crystal	case	functional	remark	base-10 logarithm of the ratio of uptake rates on H-passivated Si versus SiO₂ at 150 °C	base-10 logarithm of the ratio of uptake rates on H-passivated Si versus SiO₂ at 250 °C
Si(100)-(2×1), with one H on each dimer atom versus amorphous SiO2 with 4.1 OH per nm²	initial uptake of tricarbonyl(trimethylenemethane)ruthenium after the inhibitor butylphosphonic acid (100 Pa; a layer with a one-molecule gap in each cell wherever it stays), precursor at 10 Pa	transition-state theory on rev-vdW-DF2//r²SCAN+rVV10 (no better than guessing on published processes)	this method missed its lab check on sticking probabilities; first steps on ideal surfaces, not a film's selectivity; one patch of a glass that a learned potential made; the reference surface relaxed to a lower form; the slab has a lower form; this approach missed its lab check on selectivity; uptake on H-terminated Si is rough; uptake on SiO2 may be too high	1.6	1.8